First-principles data

## TiPb2O4 (No. 139), at p = 12 GPa
hybrid DFT (HSE06) results
cell length a: 3.807 Å
lattice parameter c: 12.55 Å
crystallographic density D_x: 9.612 g cm⁻³
average nearest-neighbor distance ⟨d_NN⟩: 2.070 Å

## AgCuGeS3 (No. 8), ε_biax = -2.25% in the (001) plane
DFT (PBEsol) results
cell length a: 12.30 Å
cell parameter along the b axis: 3.702 Å
lattice parameter c: 5.635 Å
crystallographic density D_x: 4.880 g cm⁻³
average nearest-neighbor distance ⟨d_NN⟩: 2.257 Å
shortest Ag–X distance (X in the first shell): 2.473 Å

## CoPt3 (Pm-3m)
DFT (PBEsol) results
cell length a: 3.827 Å
crystallographic density D_x: 19.08 g cm⁻³
average nearest-neighbor distance ⟨d_NN⟩: 2.706 Å
shortest Co–X distance (X in the first shell): 2.706 Å
maximum first-shell Co–neighbour separation r_max: 2.706 Å
measured: a = 3.831 Å (ordered Cu3Au type)

## Pt2Zr3S7Se3 (No. 156)
r2SCAN+D3(BJ) results
cell length a: 3.650 Å
lattice parameter c: 28.30 Å
crystallographic density D_x: 5.721 g cm⁻³
average nearest-neighbor distance ⟨d_NN⟩: 2.527 Å